DFT results

Task: estimate the r2SCAN+rVV10 result for the reaction O-H* + SnCl4 → O-SnCl3* + HCl on methylated a-SiO₂ slab modeling SiOCH, bearing 2.8 Si-CH₃ groups and 1.4 OH groups per nm² (in-plane cell area 1.45 nm²) (remark: not checked against measurements; one patch of a glass that a learned potential made; the slab may have a lower form).
Answer: reaction energy (from the separated reactants to the adsorbed products) -0.03 eV, reaction energy (from the separated reactants to the separated products) 0.29 eV and desorption energy of the gaseous product 0.32 eV

Task: estimate the ωB97X-D3(BJ) result for gaseous NH2F⁻ (doublet, in loosely held pieces, anion of: fluoroamine).
Answer: harmonic wavenumber (mode 1 of 6 in ascending order) 300 cm-1, harmonic wavenumber (mode 2 of 6 in ascending order) 466 cm-1, harmonic wavenumber (mode 3 of 6 in ascending order) 757 cm-1, harmonic wavenumber (mode 4 of 6 in ascending order) 1607 cm-1, harmonic wavenumber (mode 5 of 6 in ascending order) 2590 cm-1 and harmonic wavenumber (mode 6 of 6 in ascending order) 3404 cm-1

Q: What does B3LYP-D4/C-PCM give for the first intermediate in the aqueous cleavage of the Si-N bond of SiF3-N(SiH3)2 (a cluster model of silicon nitride) by HF with H3O⁺ (3 further explicit waters, etchant at 1 mol/L, its parts already together, associative path; at this point: adduct)?
A: The Si-N distance (bond to the leaving group) is 1.724 Å.

Q: What does r2SCAN+rVV10 give for w-ZnO(10-10) (wurtzite) following HF adsorption on the clean surface to θ = 8.9 nm⁻² (1.34 nm² slab cell) (remark: a rebuilt layer, which a real surface needn't reach; from a provisional projection)?
A: The mean F-Zn ICOHP (added F bonded to 2 Zn) is -1.63 eV and the mean F-Zn bond order ICOBI (added F bonded to 2 Zn) is 0.18.

Task: estimate the HSE06 on r2SCAN geometries result for an O atom (neighbours Ga at 1.83 Å (which has 3 O), Ga at 1.86 Å (4 O), Zn at 2.05 Å (4 O); 2.79 Å from the defect) at an O vacancy (charge +1; the missing O was bonded to 1 Ga and 3 Zn; nearest metals Ga at 1.8 Å, Zn at 2.1 Å, Zn at 2.2 Å, Zn at 2.2 Å and In at 2.9 Å) in amorphous InGaZnO_x (In/Ga/Zn molar ratio 1/1/2) (remark: not checked against measurements; a learned potential made the glass; it may ionize in a larger cell; this form is never the stable one in HSE06).
Answer: isotropic ¹⁷O hyperfine coupling -58.1 MHz, principal ¹⁷O hyperfine value (smallest in size) -46.9 MHz, principal ¹⁷O hyperfine value (middle in size) -47.1 MHz and principal ¹⁷O hyperfine value (largest in size) -80.2 MHz

Q: What does HSE06 on r2SCAN geometries give for an O atom (bonded to 2 In, 1 Ga and 1 Zn; to 2 In and 1 Ga without the defect; 2.16 Å from the defect) at an O vacancy holding one H (charge -1; as H on metal; the missing O was bonded to 2 In and 1 Zn; nearest metals In at 1.8 Å, In at 1.8 Å, Zn at 2.0 Å, Ga at 3.0 Å and Ga at 3.4 Å) in amorphous InGaZnO4 (cooled at 3 K/ps) (remark: such values missed their lab check; a learned potential made the glass; metals trap two of the electrons, and in HSE06 such forms are almost never as stable as charge +1)?
A: The quadrupole coupling C_Q of ¹⁷O is 3.31 MHz.

Q: What does HSE06 ΔSCF on r2SCAN+rVV10 geometries give for a surface Ti atom (bonded to 5 O, and to N of the adsorbate; 0.9 Å below the adsorbate-free surface's top heavy atom) beside the adsorbed product of the step SiMe3(NMe2) → SiMe3* + NMe2* on clean rutile TiO₂(110) (surface coverage 0.87 nm⁻²) (remark: its lab check passed, but had no case like this; its calibration, in a metal, may not carry over; the product may have lower forms; less sure for a transition metal in a compound)?
A: The core-level Ti 2p3/2 binding energy (from the vacuum level of the adsorbate-free surface, calibrated to one measured line) is 463.27 eV.

Q: What does transition-state theory on optB88-vdW//r2SCAN+rVV10 (no better than guessing on published processes) give for the initial uptake of Mo(CO)6 after the inhibitor pyridine (100 Pa; a layer with a one-molecule gap in each cell wherever it stays) on pristine Mo(110) compared to a-SiO₂ with a surface OH density of 4.1 per nm² (precursor partial pressure 10 Pa) (remark: r2SCAN+rVV10 missed its lab check on sticking probabilities; first steps on ideal surfaces, not a film's selectivity; one patch of a glass that a learned potential made; the slab has a lower form; this approach missed its lab check on selectivity; uptake on Mo(110) is rough)?
A: The log10 of the uptake rate on Mo(110) over that on SiO2 (150 °C) is 4.0, the log10 of the uptake rate on Mo(110) over that on SiO2 (250 °C) is 3.0 and the log10 of the uptake rate on Mo(110) over that on SiO2 (350 °C) is 2.0.

Task: estimate the r2SCAN+rVV10 result for gadolinium-doped GaN, hexagonal BN-like polymorph with planarity enforced, 16.7% cation-site doping (film constrained in plane to the (0001) net of the wurtzite phase, equibiaxial strain +2%, alloy modeled by one Ga₄₀Gd₈N₄₈ SQS).
Answer: effective coordination number of Ga 3.3, mean bond length of Ga 1.908 Å, effective coordination number of Gd 4.4, mean bond length of Gd 2.244 Å, effective coordination number of N 3.0 and mean bond length of N 1.924 Å

Q: What does harmonic transition-state theory on optB88-vdW//rev-vdW-DF2 give for SiCl₂SiCl₃* → SiCl₃* + SiCl₂* on the Si-terminated TiSi(210) surface (b < c < a) (remark: the same calculation in rev-vdW-DF2 missed its lab check on barriers; an earlier saddle may be higher)?
A: The log10 of the forward rate constant in s⁻¹ (200 °C) is 5.6, the log10 of the forward rate constant in s⁻¹ (300 °C) is 6.8, the log10 of the forward rate constant in s⁻¹ (400 °C) is 7.6 and the log10 of the backward rate constant in s⁻¹ (300 °C, per site at unit coverages) is 2.1.

Task: estimate the PBEsol + Kubo-Greenwood result for randomly placed Fe atoms on Si sites in FeSi2 [P4/mmm] (6.2 per 100 lattice sites, or 9% of the Si sites, begun with parallel moments, atoms at rest, averaged over directions, two spin channels in parallel) (remark: not checked against measurements; spin mixing could raise it; the true value may be far higher, owing to localization; the host has few or slow carriers, so it may be off severalfold; functionals differ widely on it).
Answer: residual resistivity 299 μΩ cm and residual resistivity per defect concentration 48 μΩ cm per % of sites

Q: What does PBEsol on HSE06 geometries give for N on O's site in theta-Al2O3 [C2/m] (charge +2, spin 1/2, on the O site with 3 Al at a mean 1.83 Å, about C1 symmetry, nucleus: O with 3 Al at 1.73 to 1.87 Å, 2.7 Å from the atom with the most spin)?
A: The isotropic ¹⁷O hyperfine coupling a is -5.90 MHz, the axial ¹⁷O hyperfine coupling b (A∥ = a + 2b) is -5.22 MHz, the quadrupole coupling eQVzz/h of ¹⁷O is 3.44 MHz and the net spin on the atom (in its Voronoi cell) is 0.030 electrons.

Q: What does DFT-HSE06 give for a Si interstitial in β-silicon nitride (charge +3, spin 1/2, about Cs symmetry, nucleus: Si with 3 N at 1.74 to 1.93 Å and 1 Si at 2.46 Å, part of the defect and with the most spin) (remark: the isotropic part lacks core polarization)?
A: The principal ²⁹Si hyperfine value (smallest in size) is -1322 MHz, the principal ²⁹Si hyperfine value (middle in size) is -1332 MHz and the principal ²⁹Si hyperfine value (largest in size) is -1475 MHz.

Q: What does rev-vdW-DF2//r2SCAN+rVV10 give for NH₃ on a GaN(0001) slab with 75% as many Cl as top Ga atoms (intact molecule, surface coverage 0.95 nm^-2) (remark: not checked against measurements; distant slab atoms move, so it may depend on the cell's size; the slab has an unscreened polarization field; at best metastable, as a reacted form is lower in r2SCAN+rVV10)?
A: The adsorption energy (negative if bound) is -1.17 eV.

Q: What does r2SCAN+rVV10 give for MoCl5 adsorbed on a full inhibitor layer of 1,3-dimethylimidazol-2-ylidene (bound by IMe → C5H7N2* + ½ H2; 2.6 per nm²) on bare Mo(110) (1.54 nm² cell) (remark: not checked against measurements)?
A: The molecular adsorption energy (negative if bound) is -3.51 eV.

Task: estimate the r2SCAN ΔSCF on r2SCAN+rVV10 geometries result for a C atom (bonded to 2 H, O and C; one of 4 alike) of intact adsorbed Si(OEt)4 on 0.25 ML O(hcp)/Ru(0001)-(2×2) (surface coverage 0.99 nm⁻²) (remark: not checked against measurements; the hole is probably overscreened in this small cell).
Answer: core-level C 1s binding-energy shift (relative to C bonded to 2 H, O and C in gaseous Si(OEt)4, after adding the adsorbate-free surface's work function) -0.41 eV and final-state (screening) part of the C 1s shift (relative to C bonded to 2 H, O and C in gaseous Si(OEt)4, after adding the adsorbate-free surface's work function) -2.08 eV